Calculated properties

Task: estimate the r2SCAN result for the (11-20) surface of Ba4IrCuZn2 in P-6m2 (4.4 Å film) (remark: doubtful).
Answer: density of electronic states g(E) within roughly 0.2 eV on either side of the Fermi level 0.818 states/eV per atom

Task: estimate the r2SCAN result for the (010) surface of HfZrSn in Pnma (9.6 Å film).
Answer: density of electronic states g(E) within roughly 0.2 eV on either side of the Fermi level 1.130 states/eV per atom

Q: What does r2SCAN give for a BaAl2Sn2(100) slab in #129 (7.6 Å film) (remark: doubtful)?
A: The density of electronic states g(E) within roughly 0.2 eV on either side of the Fermi level is 0.339 states/eV per atom.

Task: estimate the HSE06 result for the (010) surface of Pt3In2Sb in Cmcm (3.5 Å film).
Answer: density of electronic states g(E) within roughly 0.2 eV on either side of the Fermi level 0.275 states/eV per atom

Q: What does HSE06 give for the (11-20) surface of LaPt4CuGa2 in R-3m (10.6 Å film)?
A: The density of electronic states g(E) within roughly 0.2 eV on either side of the Fermi level is 0.329 states/eV per atom.

Q: What does HSE06 give for Ta2WMn in #123?
A: The density of electronic states g(E) within roughly 0.2 eV on either side of the Fermi level is 0.456 states/eV per atom and the mean carrier speed at the Fermi energy is 5.940 10⁵ m/s.

Q: What does HSE06 give for a Zr4AgZn(110) slab in #123 (4.6 Å film)?
A: The density of electronic states g(E) within roughly 0.2 eV on either side of the Fermi level is 0.971 states/eV per atom.

Q: What does r2SCAN+SOC give for VMoC in #156?
A: The density of electronic states g(E) within roughly 0.2 eV on either side of the Fermi level is 0.475 states/eV per atom and the mean carrier speed at the Fermi energy is 4.824 10⁵ m/s.

Q: What does PBEsol give for AgCu3Al2 in P3m1?
A: The density of electronic states g(E) within roughly 0.2 eV on either side of the Fermi level is 0.299 states/eV per atom, the arithmetic mean of the Voigt and Reuss shear moduli is 41.03 GPa, the Hill Young's modulus EH is 111.1 GPa, the C11 is 181.8 GPa, the C12 is 108.8 GPa and the C13 is 82.29 GPa.

Q: What does LDA give for a RuPdAs(110) slab in #216 (12.1 Å film)?
A: The density of electronic states g(E) within roughly 0.2 eV on either side of the Fermi level is 0.700 states/eV per atom.

Q: What does HSE03 give for Cr4Al in #87?
A: The density of electronic states g(E) within roughly 0.2 eV on either side of the Fermi level is 0.496 states/eV per atom.

Task: estimate the PBEsol result for a (110)-oriented slab of Y4RuCu3 (about 7 Å thick, with Mn for the outermost Cu).
Answer: density of electronic states g(E) within roughly 0.2 eV on either side of the Fermi level 1.217 states/eV per atom, DOS spin polarization near EF -37.28 % and maximum site-projected spin moment 3.760 Bohr magnetons